Calculated properties

When Ni3Rh3Ge2As2 in No. 38 is calculated with r2SCAN, the net magnetization is 0.00 μB/atom.
We ran r2SCAN on FeCo4ZnSi2 in No. 123 and found that its net magnetization is 0.78 μB/atom.
We ran r2SCAN+rVV10 on RbY5Te14 in No. 11 and found that its net magnetization is 0.00 μB/atom.
When YAlO3 in R-3c is calculated with r2SCAN, the net magnetization is 0.00 μB/atom.
We ran r2SCAN on Be4AlC2N in No. 156 and found that its net magnetization is 0.00 μB/atom.
In experiments on CuFe2O4 (spinel, Fd-3m), the saturation moment per atom is 0.186 μB (0 K). When CuFe2O4 (copper ferrite) in No. 91 is calculated with r2SCAN, the net magnetization is 0.14 μB/atom.
When TaMnSb in I4/mmm is calculated with r2SCAN, the net magnetization is 1.30 μB/atom.
When CsNbBAsO6 in No. 33 is calculated with r2SCAN, the net magnetization is 0.00 μB/atom.
When Gd6O(CO3)6(OH)4 in No. 143 is calculated with r2SCAN (remark: the magnetic order is undecided), the net magnetization is 0.00 μB/atom.
When CeFeO3 orthoferrite is calculated with r2SCAN+U, the net magnetization is 0.00 μB/atom.
When GaSnSbO6 in No. 102 is calculated with LDA, the net magnetization is 0.00 μB/atom.
When Zn2InGaO5 in No. 160 is calculated with r2SCANh, the net magnetization is 0.00 μB/atom.
When CoGe3 in Cmce is calculated with r2SCAN (remark: the magnetic order is undecided), the net magnetization is 0.00 μB/atom.
We ran r2SCAN+rVV10 on Cs2Ga7Te in No. 186 and found that its net magnetization is 0.00 μB/atom.
We ran r2SCAN on GeS (germanium monosulfide) in No. 113 and found that its net magnetization is 0.00 μB/atom.
When Na3LiDy4Cu24O32 in No. 204 is calculated with r2SCAN+U (remark: 4f moments left out), the net magnetization is 0.00 μB/atom.
We ran r2SCAN+rVV10 on Ta2HS in P4/nmm and found that its net magnetization is 0.00 μB/atom.
When SrNd2Ga2O7 in No. 9 is calculated with r2SCAN (remark: 4f moments left out), the net magnetization is 0.00 μB/atom.
We ran HSE06+D3 on W6Mo3Se26S16 in No. 143 and found that its net magnetization is 0.00 μB/atom.
We ran r2SCAN on Hf2Zn2GeSi in C2/m and found that its net magnetization is 0.00 μB/atom.
We ran HSE06+D3 on cuprite (cuprous oxide) and found that its net magnetization is 0.00 μB/atom.
When Co3Sn4 in No. 12 is calculated with r2SCAN, the net magnetization is 0.00 μB/atom.
When La2LuZr5S11 in No. 8 is calculated with r2SCAN, the net magnetization is 0.00 μB/atom.
We ran r2SCAN on ordered CdTe0.25Se0.75 in No. 121 and found that its net magnetization is 0.00 μB/atom.